monoclinic ZrO2 [P2_1/c, No. 14], fluorine-fluorine pair (F_{O}–F_{i}), charge +1, spin 1/2, on the O site with 3 Zr at a mean 2.09 Å, about C1 symmetry
functional: PBEsol on HSE06 geometries
net spin on all the F atoms: 0.16 electrons
net spin on all the O atoms: 0.87 electrons
net spin on all the Zr atoms: -0.03 electrons

amorphous SiO2 surface bearing 4.1 OH groups per nm², reaction O-H* + SiH(NMe2)3 → O-SiH(NMe2)2* + HNMe2 (first ligand exchange), 1.45 nm² cell
functional: HSE06-D3(BJ)//r²SCAN+rVV10
remark: r2SCAN+rVV10 missed its lab check on barriers; a higher saddle may lie on the way; a lower path may exist; one patch of a glass that a learned potential made; the saddle covers only a later part of the step; the saddle covers only part of the step
reverse barrier (from the adsorbed products): 0.66 eV

beta-Ga2O3 [C2/m, No. 12], indium-oxygen pair (In_{Ga}–O_{i}), in its lowest form at each charge
functional: r2SCAN
remark: not checked against measurements
relaxation volume (charge -2, Fermi level at the valence band top): 15.4 Å³
relaxation volume (charge -2, Fermi level at the conduction band bottom): 1.0 Å³
slope of the formation energy with tensile biaxial strain in the (001) plane (charge -2, Fermi level at the valence band top): -207 meV/%
slope of the formation energy with tensile strain under uniaxial stress along [100] (charge -2, Fermi level at the valence band top): 52 meV/%

HfSiO4 [I41/amd], B on Si's site next to F on O's site, charge -1, spin 1/2, about Cs symmetry, nucleus: O with 1 B at 1.46 Å and 2 Hf at 2.09 to 2.21 Å, 1.46 Å from the atom with the most spin, mean of 2 alike
functional: r²SCAN on HSE06 geometries
remark: this charge is never the stable one
quadrupole coupling eQVzz/h of ¹⁷O: -3.77 MHz
net spin on the atom (in its Voronoi cell): 0.039 electrons

zincblende GaAs [F-43m, No. 216], vanadium interstitial migration, path: the lowest for long-range travel, charge +2
functional: r2SCAN
remark: this method missed its lab check
migration volume (positive if pressure raises the barrier): 10.4 Å³
slope of the migration barrier with tensile biaxial strain in the (001) plane (minimum over orientations): -56 meV/%
slope of the migration barrier with tensile biaxial strain in the (001) plane (maximum over orientations): -49 meV/%
slope of the migration barrier with tensile strain under uniaxial stress along [110] (minimum over orientations): -42 meV/%
slope of the migration barrier with tensile strain under uniaxial stress along [110] (maximum over orientations): -5 meV/%

4H-SiC [P63mc], Ga on C's site, 4H polytype, hexagonal (h) C site, charge -1
functional: PBEsol (partly with r²SCAN force constants) + T-matrix
remark: not checked against measurements; the defect's scattering is probably a little low; a charged defect's resonance can depend on the cell's size
lowest resonant phonon-scattering frequency (sharp or broad, from the scattering phase shifts): 4.7 THz

bare InP(110), reaction In(CH3)3(g) → In(CH3)2* + CH3* (dissociative adsorption; In(CH3)2 goes to the P atom and CH3 to the In atom) at two bonded surface atoms (bare In and bare P), 1.47 nm² cell
functional: r²SCAN+rVV10
remark: other bonds change too
zero-point correction to the activation barrier (from the start of the path): -0.05 eV
zero-point correction to the transition-state energy (relative to the separated reactants): 0.01 eV
zero-point correction to the reaction energy (from the separated reactants to the product): 0.05 eV

a single Au adatom on Ru(0001) under 1.5% of biaxial tension
functional: transition-state theory on PBEsol with r²SCAN+rVV10's prefactor
remark: not checked against measurements
rate per path of hopping in the easiest direction (25 °C): 8.8e+09 s⁻¹
rate per path of hopping in the easiest direction (100 °C): 2.3e+10 s⁻¹

gas-phase dissociation Sn(NMe2)2⁺ → Sn(NMe2) + NMe2⁺ (rearranged)
functional: ωB97M-V//ωB97X-D3(BJ)
remark: not checked against measurements
dissociation energy at 0 K: 1.16 eV

Si3≡Si• dangling bond near the HfO2/Si(001) interface, 0.6 Å into the Si from interface 1, the upper (001) face of Si against HfO2, total charge 0, reaction: Si-H + H′2 → Si-H′ + HH′
functional: RPBE
remark: one path at one site in one model; an end point may not be fully relaxed; the same calculation in HSE06 missed its lab check
energy of the initial state relative to the neutral passivated site alone and H2 in the gas: 0.71 eV
energy of the final state relative to the neutral passivated site alone and H2 in the gas: 0.75 eV

InGaZnO4 [P2/m], Al on Ga's site next to interstitial O, Ga and Zn ordered in rows, charge -2, C1 symmetry
functional: r2SCAN
remark: the structure may be metastable in r2SCAN
mean distance from Al to 3 O neighbours (for the defect's Al): 1.792 Å
bond length O-Ga (at the defect): 1.867 Å
net spin moment: 0 μB

the reaction Rh(cod)(Cp)* → Rh(cyclo[CCHCHCHCH])(cod)* + H* on Rh(211) precovered with 7.3 CO per nm², 1.78 nm² cell, cod: 1,5-cyclooctadiene
functional: r²SCAN+rVV10//rev-vdW-DF2
remark: the same calculation in rev-vdW-DF2 missed its lab check on clean surfaces' barriers; an adsorbate's ring lies on the surface, and has nearly left its metal; the slab's lower magnetic state isn't used
activation barrier from the adsorbed reactant: 0.96 eV

the aqueous cleavage of the Si-Ge bond of SiH2F-GeH3 (a cluster model of SiGe) by OH⁻, 3 further explicit waters, etchant at 1 mol/L, associative path
functional: PBE0-D3(BJ)/SMD//B3LYP-D4
remark: this method missed its lab check; rough, as its top isn't a saddle; ωB97M-V's barriers for Ge and SiGe are far above those from measured etch rates
log10 of the Eyring rate per bond in s⁻¹ (25 °C, 1 mol/L of etchant): 7.3

elementary step O3(ad) → O2(ad) + O(ad) on acac-modified Ir(111) (ligand density 1.9 nm⁻²), 1.61 nm² cell, acac: acetylacetonate
functional: r²SCAN+rVV10//rev-vdW-DF2
remark: not checked against measurements; an adsorbed state may be short-lived; it may split as it lands
reaction energy (each species adsorbed separately): -2.46 eV

an O vacancy with added F near the interface of Al2O3 on GaN(0001), 4.8 Å into the amorphous Al2O3 from interface 1, the Ga face, (0001), of GaN against Al2O3
functional: HSE06
remark: one site in one model; a lower state of another sort isn't counted; a lower structure may be missing; not checked against measurements
passivation reaction energy (negative if exothermic) exchanging atoms with F2 molecules (Fermi level at mid-gap of GaN): -5.60 eV
passivation reaction energy (negative if exothermic) from HF, releasing 1/2 H2 (Fermi level at mid-gap of GaN): -2.69 eV

Al2O3 (amorphous, 7.2 surface OH per nm²), C atom (in C16H41HfN4; bonded to 2 H, N and C; C-N 1.46 Å, C-C 1.53 Å; one of 7 alike) of reacted Hf(NEt2)4 (turned into C16H41HfN4 (with H from the slab, on O)), coverage 0.45 per nm²
functional: PBEsol ΔSCF on r²SCAN+rVV10 geometries
remark: not checked against measurements; one small patch, and a learned potential made the glass; the surface is metastable, as it has a lower form; other products may be lower
core-level C 1s binding-energy shift (relative to C bonded to 2 H, N and C in gaseous Hf(NEt2)4, a mean over 8 such atoms): -0.34 eV